Task: estimate the r2SCAN result for tetragonal SrCuIn5 (No. 123).
Answer: resistivity times mean free path along worst axis 15.1 ×10⁻¹⁶ Ω m²

Q: What does r2SCAN give for monoclinic MnAu8Zn2 (No. 12)?
A: The states at Fermi level with spin-orbit coupling is 0.25 per eV per atom.

Q: What does r2SCAN give for trigonal Mg7Ag2Ga (No. 156)?
A: The unscreened plasma energy of free electrons is 5.65 eV, the least unscreened plasma energy over polarisations is 4.91 eV, the lowest plasmon is 10.24 eV, the plasmonic quality −ε1/ε2 at 633 nm is 0.54, the sunlight absorbed by an opaque piece is 25 % and the daylight through a 10 nm film is 16 %.

Q: What does r2SCAN give for triclinic Zn3Ga12Al (No. 2)?
A: The elastic constant (C45) is 6.1 GPa, the elastic constant (C46) is 7.2 GPa and the elastic constant (C56) is -0.5 GPa.

Task: estimate the r2SCAN+rVV10 result for monoclinic C4H12AgCsN2O8S4 (No. 15).
Answer: electron effective mass 0.92 electron masses

In experiments on CuSeO4 (Pnma), the ordered moment is 0.9 μB (for Cu, 7.2 K).
Task: estimate the HSE06 result for triclinic copper(II) selenate (No. 2).
Answer: sizes of the largest moments within atomic spheres (Cu) 0.77 μB

Q: What does r2SCAN give for monoclinic ordered W0.5Mo0.5O3 (No. 14)?
A: The electron density of states mass is 1.0 m_e, the effective density of conduction states at 300 K is 2.5e+19 per cm³, the distance to the next conduction band is 0.00 eV, the hole mass is 4.0 m_e, the hole density of states mass is 8.8 m_e and the effective density of valence states at 300 K is 6.5e+20 per cm³.

Task: estimate the r2SCAN result for FeTe2 (Pa-3).
Answer: states at the Fermi level 0.46 per eV per atom